Relaxed structures from a DFT study of these cases:
- MoCl5 adsorbed on a full inhibitor layer of phenylphosphonic acid (bound by PhPO3H2 + OH* → PC6H6O3* + H2O; 3.6 per nm²) on amorphous Al2O3 with 7.2 OH per nm²
- the reaction [C6H5O3P]H* + MoCl5 → [C6H5O3P]MoCl4* + HCl at a full inhibitor layer of phenylphosphonic acid (bound by PhPO3H2 + OH* → PC6H6O3* + H2O; 3.6 per nm²) on amorphous Al2O3 with 7.2 OH per nm²
- the reaction MoCl5 → MoCl4* + Cl* at a full inhibitor layer of phenylphosphonic acid (bound by PhPO3H2 + OH* → PC6H6O3* + H2O; 3.6 per nm²) on amorphous Al2O3 with 7.2 OH per nm²
- the reaction O-H* + MoCl5 → O-MoCl4* + HCl at a full inhibitor layer of phenylphosphonic acid (bound by PhPO3H2 + OH* → PC6H6O3* + H2O; 3.6 per nm²) on amorphous Al2O3 with 7.2 OH per nm²
- MoCl5 adsorbed on a full inhibitor layer of phenylphosphonic acid (bound by PhPO3H2 + OH* → PC6H6O3* + H2O; 3.6 per nm²), less one molecule per cell, on amorphous Al2O3 with 7.2 OH per nm²
- the reaction O-H* + MoCl5 → O-MoCl4* + HCl at a full inhibitor layer of phenylphosphonic acid (bound by PhPO3H2 + OH* → PC6H6O3* + H2O; 3.6 per nm²), less one molecule per cell, on amorphous Al2O3 with 7.2 OH per nm²
- the reaction MoCl5 → MoCl4* + Cl* at a full inhibitor layer of phenylphosphonic acid (bound by PhPO3H2 + OH* → PC6H6O3* + H2O; 3.6 per nm²), less one molecule per cell, on amorphous Al2O3 with 7.2 OH per nm²
- the reaction [C6H5O3P]H* + MoCl5 → [C6H5O3P]MoCl4* + HCl at a full inhibitor layer of phenylphosphonic acid (bound by PhPO3H2 + OH* → PC6H6O3* + H2O; 3.6 per nm²), less one molecule per cell, on amorphous Al2O3 with 7.2 OH per nm²

They can include metastable forms and reference structures, such as a clean host or a free molecule. Learned potentials proposed many of the starting structures, and made any amorphous part.

A slab (Al36C24Cl5H34MoO69P4, net moment 1 μB), relaxed in r2SCAN+rVV10 with the first 52 atoms held:
173
Lattice="10.3634 0 0 -0.0736 10.699 0 0 0 32.5" pbc="T T F"
H 0.559 4.656 6
H 9.607 0.713 6.199
H 5.632 10.403 6.731
O 0.467 5.129 6.829
O 9.748 10.666 6.761
H 9.216 6.821 7.071
O 5.081 10.394 7.52
H 5.85 3.325 7.611
H 1.074 0.032 7.696
O 8.667 6.339 7.703
O 9.895 2.857 7.856
O 7.309 9.059 7.923
O 7.394 1.112 8.008
O 5.21 2.731 8.013
O 2.407 3.369 8.13
Al 9.449 4.684 8.081
Al 1.776 5.05 8.104
O 2.843 6.349 8.106
Al 8.641 10.293 8.097
O 1.708 0.529 8.281
Al 1.059 2.227 8.485
Al 5.694 1.061 8.626
O 7.882 4.029 8.639
O 9.609 8.793 8.656
Al 8.473 2.212 8.85
Al 5.698 9.097 8.78
Al 8.071 7.672 8.858
O 3.776 9.044 9.201
Al 3.864 3.176 9.336
O 0.419 4.942 9.326
O 9.387 0.712 9.424
Al 3.141 7.388 9.432
O 4.031 1.361 9.509
O 6.329 7.542 9.528
Al 2.936 10.63 9.5
O 5.972 10.427 9.972
Al 6.879 4.149 10.114
O 0.801 2.328 10.245
O 5.134 4.168 10.174
Al 10.305 8.272 10.16
O 1.593 7.613 10.329
O 9.011 7.104 10.36
O 7.605 2.534 10.503
O 2.728 4.054 10.619
Al 0.226 0.58 10.739
O 4.096 6.629 10.674
Al 0.954 4.024 10.781
O 1.936 10.629 10.955
O 7.274 5.504 11.122
Al 5.875 6.843 11.183
O 9.971 9.604 11.252
Al 4.009 4.947 11.604
Al 8.899 5.888 11.719
Al 5.978 10.151 11.693
O 10.029 4.449 11.953
Al 8.129 1.798 12.056
Al 2.019 7.338 12.074
O 6.392 8.406 12.152
O 9.905 1.329 12.258
O 7.233 0.41 12.469
O 2.288 5.7 12.521
O 5.255 5.895 12.567
Al 2.664 10.303 12.622
O 0.203 7.493 12.736
O 2.894 8.6 12.748
O 4.535 10.564 12.723
Al 10.041 9.218 12.924
O 3.833 3.869 13.033
O 2.533 1.348 13.339
O 7.908 3.065 13.254
Al 0.755 1.248 13.614
O 8.841 5.795 13.646
O 0.944 10.194 13.574
Al 9.437 3.919 13.717
Al 7.008 8.46 13.823
Al 3.743 2.454 13.972
Al 2.634 4.839 14.033
O 8.686 9.15 14.033
Al 5.265 0.187 14.348
Al 5.306 5.876 14.265
Al 0.022 6.694 14.33
O 5.37 1.932 14.404
O 0.063 2.56 14.526
O 0.824 5.064 14.589
O 6.68 6.98 14.666
Al 6.893 2.867 14.846
O 6.477 9.842 14.783
O 6.268 4.553 14.867
O 3.677 5.958 14.943
O 1.498 7.514 15.024
H 1.421 8.485 15.026
O 2.785 3.357 15.154
Al 7.692 5.56 15.236
Al 8.122 10.395 15.319
O 8 1.46 15.396
O 8.692 4.011 15.465
H 0.712 4.793 15.52
O 9.421 7.229 15.777
O 4.089 10.665 15.761
Al 2.997 7.226 16.014
O 4.567 8.168 16.002
Al 9.43 2.434 16.081
H 2.843 3.433 16.145
Cl 10.356 0.113 16.238
P 3.93 9.419 16.64
O 6.294 3.016 16.844
O 2.474 8.974 16.761
O 7.767 9.627 16.985
O 7.851 5.951 17.08
O 0.07 5.566 17.173
P 9.229 6.582 17.156
H 5.361 4.274 17.311
H 7.118 10.311 17.448
O 0.279 2.786 17.512
H 1.244 3.021 17.527
O 2.77 6.302 17.526
O 2.765 3.726 17.647
H 8.528 9.599 17.585
O 4.914 5.092 17.671
O 8.452 2.38 17.838
O 6.455 0.722 17.939
P 6.843 2.157 17.966
P 3.403 5.022 18.085
H 0.214 5.139 18.058
H 5.596 7.68 18.23
H 1.062 8.241 18.15
C 4.488 9.518 18.336
C 9.436 7.53 18.638
H 3.55 0.656 18.726
C 0.309 8.125 18.92
C 5.189 8.445 18.882
H 7.068 4.866 19.043
C 3.956 10.494 19.171
Mo 9.816 2.302 19.325
H 7.517 6.959 19.395
C 6.562 2.849 19.593
C 8.466 7.415 19.636
Cl 8.886 0.213 19.655
Cl 1.436 1.301 19.65
C 6.801 4.202 19.857
Cl -0.032 4.551 19.861
C 3.247 5.114 19.862
H 2.876 7.218 19.918
H 3.546 3.001 20.11
C 0.569 8.568 20.207
C 5.323 8.35 20.264
H 6.124 0.935 20.432
H 1.518 9.046 20.421
C 2.942 6.312 20.501
C 4.054 10.37 20.548
C 6.243 1.986 20.642
C 3.311 3.934 20.606
H 5.828 7.497 20.695
C 8.747 7.852 20.922
C 4.738 9.291 21.1
H 3.688 0.427 21.19
C 6.707 4.674 21.158
C 9.986 8.407 21.211
H 6.92 5.713 21.372
Cl 9.421 2.432 21.635
H 7.998 7.768 21.7
C 6.135 2.468 21.935
C 2.694 6.332 21.867
C 3.044 3.952 21.965
C 6.367 3.814 22.194
H 10.202 8.75 22.217
H 4.813 9.184 22.176
H 2.447 7.268 22.354
H 3.07 3.028 22.531
C 2.731 5.151 22.598
H 5.9 1.788 22.746
H 6.296 4.193 23.207
H 2.507 5.161 23.658

A slab (Al36C24Cl5H34MoO69P4, net moment 1 μB), relaxed in r2SCAN+rVV10 with the first 52 atoms held:
173
Lattice="10.3634 0 0 -0.0736 10.699 0 0 0 32.5" pbc="T T F"
H 0.559 4.656 6
H 9.607 0.713 6.199
H 5.632 10.403 6.731
O 0.467 5.129 6.829
O 9.748 10.666 6.761
H 9.216 6.821 7.071
O 5.081 10.394 7.52
H 5.85 3.325 7.611
H 1.074 0.032 7.696
O 8.667 6.339 7.703
O 9.895 2.857 7.856
O 7.309 9.059 7.923
O 7.394 1.112 8.008
O 5.21 2.731 8.013
O 2.407 3.369 8.13
Al 9.449 4.684 8.081
Al 1.776 5.05 8.104
O 2.843 6.349 8.106
Al 8.641 10.293 8.097
O 1.708 0.529 8.281
Al 1.059 2.227 8.485
Al 5.694 1.061 8.626
O 7.882 4.029 8.639
O 9.609 8.793 8.656
Al 8.473 2.212 8.85
Al 5.698 9.097 8.78
Al 8.071 7.672 8.858
O 3.776 9.044 9.201
Al 3.864 3.176 9.336
O 0.419 4.942 9.326
O 9.387 0.712 9.424
Al 3.141 7.388 9.432
O 4.031 1.361 9.509
O 6.329 7.542 9.528
Al 2.936 10.63 9.5
O 5.972 10.427 9.972
Al 6.879 4.149 10.114
O 0.801 2.328 10.245
O 5.134 4.168 10.174
Al 10.305 8.272 10.16
O 1.593 7.613 10.329
O 9.011 7.104 10.36
O 7.605 2.534 10.503
O 2.728 4.054 10.619
Al 0.226 0.58 10.739
O 4.096 6.629 10.674
Al 0.954 4.024 10.781
O 1.936 10.629 10.955
O 7.274 5.504 11.122
Al 5.875 6.843 11.183
O 9.971 9.604 11.252
Al 4.009 4.947 11.604
Al 8.9 5.888 11.718
Al 5.978 10.151 11.693
O 10.029 4.449 11.953
Al 8.129 1.798 12.055
Al 2.018 7.338 12.074
O 6.393 8.406 12.153
O 9.905 1.329 12.258
O 7.232 0.41 12.47
O 2.287 5.7 12.521
O 5.255 5.894 12.567
Al 2.664 10.303 12.622
O 0.202 7.493 12.735
O 4.535 10.563 12.721
O 2.892 8.6 12.75
Al 10.041 9.218 12.924
O 3.832 3.869 13.033
O 2.533 1.347 13.34
O 7.908 3.064 13.255
Al 0.755 1.248 13.614
O 8.84 5.794 13.646
O 0.943 10.194 13.576
Al 9.437 3.919 13.718
Al 7.008 8.46 13.824
Al 3.742 2.454 13.972
Al 2.633 4.839 14.033
O 8.686 9.15 14.034
Al 5.266 0.189 14.345
Al 5.306 5.876 14.266
Al 0.02 6.692 14.329
O 5.37 1.933 14.4
O 0.063 2.559 14.527
O 0.823 5.063 14.588
O 6.68 6.98 14.667
Al 6.893 2.867 14.844
O 6.477 9.842 14.783
O 6.268 4.553 14.867
O 3.676 5.959 14.943
O 1.495 7.513 15.022
H 1.42 8.484 15.02
O 2.786 3.358 15.155
Al 7.693 5.561 15.236
Al 8.122 10.395 15.319
O 7.999 1.46 15.397
O 8.693 4.011 15.466
H 0.711 4.792 15.519
O 9.417 7.224 15.776
O 4.088 10.668 15.756
Al 2.996 7.229 16.01
O 4.566 8.171 16
Al 9.429 2.434 16.082
H 2.841 3.434 16.146
Cl 10.356 0.116 16.24
P 3.927 9.422 16.635
O 6.288 3.013 16.843
O 2.471 8.978 16.752
O 7.768 9.627 16.985
O 7.85 5.948 17.083
O 0.07 5.564 17.174
P 9.229 6.58 17.156
H 5.355 4.273 17.308
H 7.119 10.313 17.449
O 0.275 2.785 17.521
H 1.238 3.029 17.538
O 2.77 6.31 17.524
O 2.756 3.734 17.65
H 8.53 9.598 17.584
O 4.91 5.093 17.666
O 8.448 2.382 17.839
O 6.455 0.719 17.941
P 6.84 2.155 17.965
P 3.4 5.029 18.084
H 0.217 5.143 18.061
H 1.061 8.243 18.145
H 5.606 7.695 18.227
C 4.48 9.522 18.332
C 9.437 7.531 18.636
H 3.517 0.647 18.719
C 0.308 8.128 18.916
C 5.192 8.458 18.879
H 7.061 4.864 19.041
C 3.937 10.493 19.166
Mo 9.806 2.312 19.334
H 7.519 6.958 19.399
C 6.555 2.848 19.592
C 8.469 7.416 19.637
Cl 8.889 0.216 19.658
Cl 1.433 1.333 19.69
C 6.794 4.201 19.855
Cl -0.03 4.559 19.868
C 3.249 5.125 19.861
H 2.875 7.229 19.913
H 3.559 3.015 20.115
C 0.571 8.574 20.202
C 5.326 8.365 20.261
H 6.117 0.934 20.431
H 1.518 9.055 20.413
C 2.942 6.323 20.498
C 4.037 10.373 20.543
C 6.235 1.985 20.641
C 3.317 3.947 20.608
H 5.841 7.517 20.693
C 8.752 7.854 20.922
C 4.734 9.302 21.095
H 3.666 0.426 21.184
C 6.697 4.674 21.155
C 9.99 8.413 21.208
H 6.908 5.713 21.369
Cl 9.393 2.448 21.638
H 8.005 7.769 21.702
C 6.125 2.468 21.933
C 2.693 6.345 21.864
C 3.049 3.967 21.967
C 6.355 3.815 22.191
H 10.206 8.757 22.212
H 4.812 9.198 22.171
H 2.444 7.283 22.349
H 3.079 3.045 22.535
C 2.732 5.166 22.597
H 5.889 1.789 22.745
H 6.282 4.194 23.203
H 2.507 5.178 23.657

A slab (Al36C24Cl5H34MoO69P4, net moment 1 μB), relaxed in r2SCAN+rVV10 with the first 52 atoms held:
173
Lattice="10.3634 0 0 -0.0736 10.699 0 0 0 32.5" pbc="T T F"
H 0.559 4.656 6
H 9.607 0.713 6.199
H 5.632 10.403 6.731
O 0.467 5.129 6.829
O 9.748 10.666 6.761
H 9.216 6.821 7.071
O 5.081 10.394 7.52
H 5.85 3.325 7.611
H 1.074 0.032 7.696
O 8.667 6.339 7.703
O 9.895 2.857 7.856
O 7.309 9.059 7.923
O 7.394 1.112 8.008
O 5.21 2.731 8.013
O 2.407 3.369 8.13
Al 9.449 4.684 8.081
Al 1.776 5.05 8.104
O 2.843 6.349 8.106
Al 8.641 10.293 8.097
O 1.708 0.529 8.281
Al 1.059 2.227 8.485
Al 5.694 1.061 8.626
O 7.882 4.029 8.639
O 9.609 8.793 8.656
Al 8.473 2.212 8.85
Al 5.698 9.097 8.78
Al 8.071 7.672 8.858
O 3.776 9.044 9.201
Al 3.864 3.176 9.336
O 0.419 4.942 9.326
O 9.387 0.712 9.424
Al 3.141 7.388 9.432
O 4.031 1.361 9.509
O 6.329 7.542 9.528
Al 2.936 10.63 9.5
O 5.972 10.427 9.972
Al 6.879 4.149 10.114
O 0.801 2.328 10.245
O 5.134 4.168 10.174
Al 10.305 8.272 10.16
O 1.593 7.613 10.329
O 9.011 7.104 10.36
O 7.605 2.534 10.503
O 2.728 4.054 10.619
Al 0.226 0.58 10.739
O 4.096 6.629 10.674
Al 0.954 4.024 10.781
O 1.936 10.629 10.955
O 7.274 5.504 11.122
Al 5.875 6.843 11.183
O 9.971 9.604 11.252
Al 4.009 4.947 11.604
Al 8.91 5.926 11.703
Al 5.909 10.109 11.669
O 9.976 4.462 11.893
Al 8.078 1.774 12.047
Al 2.01 7.308 12.059
O 9.807 1.286 12.236
O 6.43 8.412 12.153
O 7.024 0.489 12.549
O 2.27 5.676 12.473
O 5.267 5.914 12.591
O 0.219 7.387 12.638
Al 2.639 10.34 12.699
O 4.521 10.495 12.735
O 2.775 8.604 12.82
Al 10.171 9.108 12.861
O 3.791 3.935 13.094
O 7.859 3.038 13.256
O 2.431 1.325 13.441
Al 9.38 4.023 13.623
O 8.779 5.835 13.585
O 0.873 10.19 13.645
Al 0.521 1.236 13.73
Al 7.092 8.418 13.81
Al 3.637 2.478 13.995
O 8.884 8.778 14.013
Al 5.635 0.322 14.132
O 5.352 2.058 14.146
Al 2.562 4.947 14.071
O 0.237 2.894 14.292
Al 5.237 5.994 14.303
Al 10.212 6.844 14.365
Al 6.724 3.097 14.669
O 0.87 5.381 14.724
O 6.644 7.039 14.729
O 6.841 9.919 14.727
O 3.566 6.228 14.868
H 1.175 8.849 14.88
O 6.165 4.693 15.042
O 9.471 0.91 15.088
O 1.163 7.89 15.078
O 2.804 3.506 15.194
Al 8.527 10.114 15.239
O 8.64 3.993 15.368
Al 7.692 5.65 15.383
O 4.74 0.009 15.683
H 0.752 5.203 15.686
Al 2.841 7.627 15.772
Al 9.655 2.567 15.872
O 9.191 6.872 15.87
H 2.441 3.247 16.049
O 6.775 2.22 16.225
O 4.645 8.185 16.158
O 2.645 9.422 16.299
P 4.141 9.603 16.572
O 8.534 9.481 16.866
O 0.544 3.007 17.175
H 0.385 4.023 17.347
O 7.803 5.671 17.264
P 9.221 6.249 17.337
O 0.083 5.375 17.365
O 2.442 6.943 17.375
H 4.902 6.997 17.423
H 9.35 9.536 17.383
O 8.766 2.073 17.532
H 7.655 10.304 17.475
Cl 0.81 0.252 17.598
P 7.214 1.795 17.606
Cl 3.874 2.07 17.591
O 7.005 0.308 17.838
H 3.406 3.63 17.862
O 2.839 4.561 17.866
O 4.742 6.278 18.088
H 6.369 4.561 18.208
H 6.355 8.594 18.188
P 3.209 5.979 18.258
H 0.835 8.249 18.259
C 4.476 9.65 18.356
C 9.366 7.252 18.802
Mo 0.081 2.022 18.882
C 5.64 9.058 18.858
H 2.642 10.602 18.899
C 6.514 2.584 19.031
C 0.124 8.046 19.048
C 6.237 3.944 19.079
C 3.561 10.175 19.266
H 7.641 6.303 19.658
H 1.009 4.999 19.752
C 8.5 6.933 19.848
Cl 9.319 3.748 19.935
C 2.798 6.151 19.982
H 6.491 0.736 20.109
Cl 1.923 2.278 20.065
Cl 9.244 0.553 20.154
C 6.304 1.794 20.159
C 5.923 9.101 20.217
C 5.798 4.508 20.265
H 5.606 5.569 20.302
C 0.357 8.537 20.323
C 1.66 5.5 20.451
H 4.473 7.365 20.511
H 1.223 9.161 20.502
H 6.859 8.698 20.573
C 3.823 10.176 20.631
C 3.598 6.852 20.874
C 8.772 7.384 21.135
C 5.021 9.67 21.107
C 5.836 2.361 21.334
H 3.096 10.6 21.314
C 5.593 3.727 21.395
C 9.877 8.19 21.372
C 1.351 5.51 21.801
H 8.115 7.099 21.949
H 0.464 4.992 22.146
H 5.663 1.731 22.198
C 3.284 6.877 22.226
H 5.253 9.705 22.166
H 5.232 4.183 22.31
H 10.088 8.545 22.374
C 2.17 6.191 22.695
H 3.919 7.426 22.913
H 1.935 6.195 23.753

A slab (Al36C24Cl4H33MoO69P4, net moment 1 μB), relaxed in r2SCAN+rVV10 with the first 52 atoms held:
171
Lattice="10.3634 0 0 -0.0736 10.699 0 0 0 32.5" pbc="T T F"
H 0.559 4.656 6
H 9.607 0.713 6.199
H 5.632 10.403 6.731
O 0.467 5.129 6.829
O 9.748 10.666 6.761
H 9.216 6.821 7.071
O 5.081 10.394 7.52
H 5.85 3.325 7.611
H 1.074 0.032 7.696
O 8.667 6.339 7.703
O 9.895 2.857 7.856
O 7.309 9.059 7.923
O 7.394 1.112 8.008
O 5.21 2.731 8.013
O 2.407 3.369 8.13
Al 9.449 4.684 8.081
Al 1.776 5.05 8.104
O 2.843 6.349 8.106
Al 8.641 10.293 8.097
O 1.708 0.529 8.281
Al 1.059 2.227 8.485
Al 5.694 1.061 8.626
O 7.882 4.029 8.639
O 9.609 8.793 8.656
Al 8.473 2.212 8.85
Al 5.698 9.097 8.78
Al 8.071 7.672 8.858
O 3.776 9.044 9.201
Al 3.864 3.176 9.336
O 0.419 4.942 9.326
O 9.387 0.712 9.424
Al 3.141 7.388 9.432
O 4.031 1.361 9.509
O 6.329 7.542 9.528
Al 2.936 10.63 9.5
O 5.972 10.427 9.972
Al 6.879 4.149 10.114
O 0.801 2.328 10.245
O 5.134 4.168 10.174
Al 10.305 8.272 10.16
O 1.593 7.613 10.329
O 9.011 7.104 10.36
O 7.605 2.534 10.503
O 2.728 4.054 10.619
Al 0.226 0.58 10.739
O 4.096 6.629 10.674
Al 0.954 4.024 10.781
O 1.936 10.629 10.955
O 7.274 5.504 11.122
Al 5.875 6.843 11.183
O 9.971 9.604 11.252
Al 4.009 4.947 11.604
Al 8.911 5.925 11.704
Al 5.897 10.118 11.672
O 9.976 4.459 11.885
Al 8.079 1.762 12.04
Al 2.017 7.317 12.062
O 9.812 1.287 12.235
O 6.397 8.417 12.159
O 2.28 5.69 12.49
O 7.035 0.474 12.553
O 5.278 5.891 12.582
O 0.215 7.395 12.65
Al 2.633 10.351 12.703
O 4.515 10.517 12.743
O 2.787 8.616 12.812
Al 10.152 9.115 12.866
O 3.757 3.91 13.072
O 7.864 3.03 13.242
O 2.435 1.332 13.477
Al 9.38 4.001 13.606
O 8.805 5.812 13.594
O 0.872 10.189 13.641
Al 0.529 1.239 13.729
Al 7.057 8.454 13.815
Al 3.641 2.494 14.038
O 8.833 8.839 13.983
Al 5.603 0.354 14.147
O 5.367 2.09 14.132
Al 2.607 4.94 14.085
O 0.253 2.9 14.285
Al 5.273 5.997 14.292
Al 10.271 6.798 14.363
Al 6.757 3.103 14.677
O 0.925 5.357 14.744
O 6.668 7.047 14.719
O 3.615 6.24 14.844
O 6.781 9.941 14.768
H 1.2 8.83 14.859
O 6.191 4.699 15.038
O 9.461 0.921 15.076
O 1.2 7.873 15.062
Al 8.495 10.141 15.22
O 2.895 3.523 15.291
O 8.624 3.96 15.361
Al 7.718 5.656 15.372
O 4.63 0.149 15.705
H 0.816 5.183 15.707
O 9.227 6.864 15.849
Al 2.878 7.617 15.769
Al 9.675 2.566 15.864
O 4.666 8.288 16.079
O 6.722 2.199 16.231
H 2.998 3.711 16.262
O 2.617 9.412 16.332
P 4.111 9.659 16.547
O 8.551 9.453 16.829
O 0.53 3.007 17.178
H 0.407 4.033 17.337
O 7.836 5.673 17.254
P 9.255 6.249 17.321
O 2.525 6.816 17.302
H 9.377 9.473 17.331
O 0.114 5.37 17.355
H 4.949 7.016 17.432
H 7.703 10.236 17.447
O 8.757 2.05 17.508
Cl 0.801 0.246 17.595
P 7.217 1.742 17.584
O 7.031 0.251 17.8
O 3.131 4.37 17.757
O 4.83 6.264 18.047
H 6.309 4.478 18.125
P 3.308 5.794 18.14
H 0.944 8.15 18.233
H 6.265 8.559 18.222
C 4.461 9.745 18.317
H 2.799 0.201 18.774
C 9.411 7.273 18.768
Mo 0.086 2.038 18.862
C 5.556 9.069 18.865
C 6.467 2.51 18.982
C 6.198 3.874 19.009
C 0.204 8.016 19.012
C 3.579 10.384 19.182
H 0.994 4.985 19.597
H 7.625 6.431 19.61
C 8.507 7.03 19.803
Cl 1.987 2.385 19.932
Cl 9.286 3.736 19.904
C 2.84 6.024 19.862
H 6.501 0.686 20.1
C 6.299 1.742 20.134
Cl 9.281 0.569 20.17
C 5.821 4.463 20.203
H 5.647 5.526 20.228
C 5.771 9.076 20.234
C 1.651 5.454 20.31
C 0.433 8.537 20.275
H 4.526 7.2 20.432
H 1.329 9.119 20.455
H 6.646 8.586 20.634
C 3.767 10.349 20.56
C 3.625 6.719 20.774
C 8.776 7.509 21.079
C 4.87 9.702 21.089
H 3.133 0.149 21.211
C 5.877 2.335 21.313
C 9.915 8.267 21.314
C 5.656 3.705 21.354
C 1.291 5.512 21.649
H 8.096 7.279 21.892
H 0.364 5.053 21.97
C 3.264 6.798 22.113
H 5.733 1.725 22.197
H 5.038 9.689 22.16
H 5.343 4.184 22.275
H 10.124 8.64 22.31
C 2.106 6.173 22.559
H 3.895 7.342 22.807
H 1.832 6.215 23.607

A slab (Al36C24Cl5H34MoO69P4, net moment 1 μB), relaxed in r2SCAN+rVV10 with the first 52 atoms held:
173
Lattice="10.3634 0 0 -0.0736 10.699 0 0 0 32.5" pbc="T T F"
H 0.559 4.656 6
H 9.607 0.713 6.199
H 5.632 10.403 6.731
O 0.467 5.129 6.829
O 9.748 10.666 6.761
H 9.216 6.821 7.071
O 5.081 10.394 7.52
H 5.85 3.325 7.611
H 1.074 0.032 7.696
O 8.667 6.339 7.703
O 9.895 2.857 7.856
O 7.309 9.059 7.923
O 7.394 1.112 8.008
O 5.21 2.731 8.013
O 2.407 3.369 8.13
Al 9.449 4.684 8.081
Al 1.776 5.05 8.104
O 2.843 6.349 8.106
Al 8.641 10.293 8.097
O 1.708 0.529 8.281
Al 1.059 2.227 8.485
Al 5.694 1.061 8.626
O 7.882 4.029 8.639
O 9.609 8.793 8.656
Al 8.473 2.212 8.85
Al 5.698 9.097 8.78
Al 8.071 7.672 8.858
O 3.776 9.044 9.201
Al 3.864 3.176 9.336
O 0.419 4.942 9.326
O 9.387 0.712 9.424
Al 3.141 7.388 9.432
O 4.031 1.361 9.509
O 6.329 7.542 9.528
Al 2.936 10.63 9.5
O 5.972 10.427 9.972
Al 6.879 4.149 10.114
O 0.801 2.328 10.245
O 5.134 4.168 10.174
Al 10.305 8.272 10.16
O 1.593 7.613 10.329
O 9.011 7.104 10.36
O 7.605 2.534 10.503
O 2.728 4.054 10.619
Al 0.226 0.58 10.739
O 4.096 6.629 10.674
Al 0.954 4.024 10.781
O 1.936 10.629 10.955
O 7.274 5.504 11.122
Al 5.875 6.843 11.183
O 9.971 9.604 11.252
Al 4.009 4.947 11.604
Al 8.891 5.926 11.681
Al 5.906 10.113 11.667
O 9.989 4.509 11.846
Al 8.09 1.748 12.029
Al 2.055 7.375 12.082
O 9.818 1.297 12.202
O 6.406 8.416 12.176
O 7.074 0.442 12.552
O 2.321 5.747 12.557
O 5.277 5.887 12.582
Al 2.643 10.378 12.684
O 4.529 10.594 12.692
O 0.312 7.509 12.797
O 2.886 8.653 12.782
Al 10.093 9.197 12.914
O 3.751 3.902 13.105
O 7.927 3.054 13.192
O 2.454 1.392 13.421
Al 9.424 4.007 13.53
O 8.865 5.86 13.558
O 0.918 10.222 13.577
Al 0.556 1.272 13.672
Al 7.064 8.543 13.848
O 5.495 2.162 14.027
Al 3.738 2.435 14.035
Al 5.62 0.41 14.098
O 0.376 2.996 14.141
Al 2.659 4.929 14.103
O 8.799 8.964 14.074
Al 5.346 5.978 14.282
Al 0.05 6.815 14.431
Al 6.882 3.085 14.667
O 6.676 7.094 14.739
O 6.691 9.972 14.831
O 9.487 1.031 14.942
O 1.046 5.369 14.871
O 6.313 4.699 14.965
O 3.733 6.145 14.972
H 1.49 8.718 14.971
Al 7.814 5.666 15.198
O 8.75 4.017 15.288
O 1.386 7.808 15.314
O 4.289 0.534 15.434
O 3.069 3.496 15.422
Al 8.472 10.303 15.432
Al 9.854 2.619 15.797
H 0.835 5.119 15.808
O 9.237 6.768 15.835
O 3.809 8.859 15.936
Al 2.994 7.326 16.04
H 1.915 2.793 16.129
O 1.897 10.554 16.133
O 6.849 2.187 16.203
H 3.609 3.839 16.185
H 0.466 9.889 16.339
P 3.382 10.29 16.326
H 1.444 1.309 16.452
O 1.154 2.271 16.542
O 9.893 9.554 16.478
O 7.863 0.098 17.048
O 7.849 5.657 17.246
P 7.7 1.597 17.337
P 9.369 6.192 17.319
O 9.068 2.285 17.374
O 0.113 5.215 17.375
H 9.69 9.66 17.418
O 4.269 4.598 17.68
O 3.059 6.804 17.72
H 7.391 5.335 18.102
H 5.496 9.307 18.062
C 3.661 10.426 18.078
H 5.017 2.366 18.158
H 1.894 0.793 18.424
H 7.301 7.931 18.409
H 2.396 3.022 18.499
C 9.41 7.48 18.503
P 3.606 5.596 18.564
H 1.169 7.3 18.727
C 4.736 9.77 18.682
C 8.262 8.199 18.831
C 2.753 0.317 18.877
C 6.952 1.817 18.908
C 5.614 2.164 19.036
C 0.283 7.825 19.043
C 1.846 3.604 19.223
C 2.243 4.909 19.486
H 0.413 2.067 19.613
O 4.518 6.233 19.704
C 8.366 9.265 19.71
H 8.8 1.417 19.916
C 0.74 3.069 19.866
Cl 7.073 4.983 19.937
H 7.493 9.854 19.942
C 7.747 1.633 20.039
C 0.361 8.842 19.98
C 4.806 9.695 20.061
C 2.854 0.275 20.259
C 5.078 2.308 20.302
C 9.586 9.567 20.305
H 4.049 2.612 20.411
H 1.31 9.065 20.445
C 1.571 5.645 20.466
H 5.611 9.161 20.542
C 0.031 3.83 20.787
H 1.94 6.619 20.759
H 2.104 0.765 20.869
C 3.836 10.301 20.85
H 9.643 10.362 21.039
C 0.457 5.116 21.098
C 7.192 1.738 21.303
H 9.509 3.431 21.268
C 5.851 2.072 21.431
Mo 5.396 5.994 21.447
H 10.285 5.701 21.837
Cl 6.999 7.641 21.785
H 3.916 10.247 21.928
H 7.804 1.593 22.186
Cl 3.799 4.485 22.172
H 5.415 2.188 22.414
Cl 3.993 7.507 22.499
Cl 6.652 4.911 23.077
